DFT results

GW (G0W0@r²SCAN) gives BaGaF5 (space group P212121) a computed min. direct gap of 10.77 eV, a quasiparticle weight at the valence band maximum of 0.81, a quasiparticle weight at the conduction band minimum of 0.88, a bandgap calculated with spin–orbit coupling (SOC) of 10.76 eV and a computed SOC-corrected minimum direct gap of 10.76 eV.
hybrid DFT (HSE06) predicts that Ba2CoCl6 (space group P21/c) has a computed min. direct gap of 4.31 eV.
r²SCAN+rVV10 predicts that K2Sc2TeS6 (space group C2/m) has a computed min. direct gap of 2.42 eV and a bandgap calculated with spin–orbit coupling (SOC) of 2.27 eV.
GW (G0W0@HSE06) predicts that Lu3BiO3 (space group C2/m) has a computed min. direct gap of 1.25 eV, a quasiparticle weight at the valence band maximum of 0.79, a quasiparticle weight at the conduction band minimum of 0.78, a bandgap calculated with spin–orbit coupling (SOC) of 0.83 eV and a computed SOC-corrected minimum direct gap of 1.18 eV.